4H-silicon carbide, chlorine substituting for carbon complexed with a fluorine interstitial, at the k site of C, total magnetic moment 0 μ_B for q = +2 and 1 μ_B for q = +1
functional: hybrid DFT (HSE06)
remark: such barriers missed their lab check, and real ones can be far lower
classical hole capture barrier at charge +1 from the configuration coordinate diagram: 1.35 eV
activation barrier for capture of a hole at charge +1, Marcus model: 1.62 eV

amorphous oxide of In and Zn in the atomic ratio 1:1, Zn atom (bonded to 4 O at 1.92 to 2.01 Å), quenched, defect-free, sample ID 6
functional: HSE06 on r2SCAN geometries
remark: such values missed their lab check; a learned potential made the glass
⁶⁷Zn quadrupolar coupling constant C_Q: 20.7 MHz

parallel-aligned GaS homobilayer halfway along the AbbA BccB to AbbA CaaC switching pathway, 8 GPa pressure applied perpendicular to the layers, first letter is the lowest site, anion sites in capitals
functional: optB86b-vdW
remark: not checked against measurements
energy or enthalpy relative to AbbA BccB stacking: 73.21 meV per unit cell
interlayer spacing d (between the facing atomic planes): 2.609 Å

polar orthorhombic hafnium oxide in Pca21, no. 29, tantalum substituting for hafnium complexed with zirconium substituting for hafnium, charge 0, spin 1/2, about C1 symmetry, nucleus: O with 3 Hf at 2.03 to 2.14 Å, 3.47 Å from the atom with the most spin
functional: hybrid DFT (HSE06)
remark: the electron may be partly the host's own
¹⁷O hyperfine coupling (Axx + Ayy + Azz)/3: -5.96 MHz
uniaxial hyperfine constant b of the oxygen-17 nucleus (A∥ = a + 2b): -0.93 MHz
nuclear quadrupole coupling constant of ¹⁷O: 1.84 MHz
EFG asymmetry (Vxx − Vyy)/Vzz: 0.54
spin density integrated over the atom's Voronoi cell: 0.010 electrons
PAW-sphere s spin population of the atom: 0.001 electrons

HfF4(100) surface, ligand transfer F* + Si(CH3)3(NMe2) → NMe2* + SiF(CH3)3, which hands NMe2 to a top Hf atom (originally bonded to 6 F), lateral cell area of 1.52 nm²
functional: RPBE//r2SCAN+rVV10
remark: r2SCAN+rVV10 missed its lab check on barriers; a lower path may exist
activation energy Ea, referenced to the adsorbed state: 1.18 eV
saddle-point energy relative to the separated reactants: 1.44 eV
reverse reaction barrier with the products still adsorbed: 0.79 eV
overall activation energy with desorption included, taken as the largest climb from any state to a later one: 1.44 eV

Cu in Fm-3m, adsorbed atomic P on the (100) surface, unreconstructed, with the step along [011], on the vicinal (9 -1 1) surface with terraces 11.4 Å wide, one P per 7.6 Å of step, with P in the terrace's middle, bonded to 4 Cu of the terrace
functional: DFT-PBEsol
z − z(unrelaxed terrace): 1.29 Å
minimum P-Cu distance: 2.23 Å

one Cr atom on free-standing single-layer trigonal-prismatic (1H) MoS2 with one top-face S vacancy, at 2% biaxial tensile strain, transition state for permeation through the layer
functional: r2SCAN+rVV10
remark: the top is a crossing of two electronic states
z − z_mid, with z_mid the mid-plane of the sheet: -0.71 Å
atoms-in-molecules (AIM) charge on Cr: 0.78 e
Hirshfeld spin moment of Cr: 2.06 Bohr magnetons
net spin magnetization: 0.0 Bohr magnetons
shortest Cr-S distance: 2.16 Å
shortest Cr-Mo distance: 2.21 Å

N2H4* → 2 NH2* on CH2CHCH2-precovered Ru(0001) (2.9 CH2CHCH2/nm²), simulation cell of 1.02 nm² in the surface plane
functional: harmonic transition-state theory on r2SCAN+rVV10//rev-vdW-DF2
remark: the same calculation in rev-vdW-DF2 missed its lab check on clean surfaces' barriers
log10 of the forward rate constant in s⁻¹ at 200 °C: 9.9
log10 of the forward rate constant in s⁻¹ at 300 °C: 10.4
log10 of the forward rate constant in s⁻¹ at 400 °C: 10.8
common logarithm of the rate constant of the back reaction in s⁻¹ per site, at 300 °C and unit coverages: -9.1